Simulation summary

MgRh2W (110) surface (#123), film 4.0 angstroms in thickness / hybrid DFT (HSE06) (remark: doubtful: it includes the strain energy of another functional's geometry) / surface energy: 2.32 J/m2
HfPdSi (10-10) surface (#189), film 13.2 angstroms in thickness / PET-OMat-S (machine-learned potential) / surface energy: 1.77 J/m2
ScAgZn2 (Fm-3m), (110) surface, 9.0 Å film / DFT (PBEsol) / surface energy: 1.33 J/m2
NiSn2 (010) surface (#62), film 8.0 angstroms in thickness / hybrid DFT (HSE06) (remark: doubtful: it includes the strain energy of another functional's geometry) / surface energy: 0.85 J/m2